Calculated properties

GGA-PBEsol gives TiSnSi2O8 [Pmmm, no. 47] a bulk modulus of 236 GPa.

DFT-LDA predicts that the (100) surface of Hf2Si [I4/mcm] (9.8 Å film) has a work function of 2.76 eV.

r2SCAN+SOC predicts that the (11-20) surface of HfTaSi2C4 [P3m1, no. 156] (slab thickness = 4.9 Å) has a density of states within about 0.2 eV of the Fermi level of 0.151 states/eV per atom.

r²SCAN predicts that a neutral vacant Zr site (17-fold site) in Zr5Pb3P [P6_3/mcm, no. 193] (calculated in a cell of 36 atoms) has a mean outward shift of the defect site's first shell of neighbours of -0.039 Å and a largest shift of a host atom of 0.168 Å.